Task: estimate the ωB97X-D3(BJ) result for gaseous SiH(OEt)⁺ (doublet, cation of: ethoxohydridosilicon).
Answer: Hirshfeld charge on the Si atom 0.79 e, Hirshfeld charge on the lone H on the central Si 0.05 e, Hirshfeld charge on the ethoxo ligand 0.16 e, Hirshfeld spin population on the Si atom 0.69, Hirshfeld spin population on the lone H on the central Si 0.17 and Hirshfeld spin population on the ethoxo ligand 0.14

Task: estimate the ωB97X-D3(BJ) result for gaseous SiO(OH)2⁺ (doublet, cation of: dihydroxooxosilicon).
Answer: Hirshfeld charge on the Si atom 0.94 e, Hirshfeld charge on the lone O on the central Si -0.04 e, Hirshfeld charge on each hydroxo ligand 0.05 e, Hirshfeld spin population on the Si atom 0.06, Hirshfeld spin population on the lone O on the central Si 0.91 and Hirshfeld spin population on each hydroxo ligand 0.02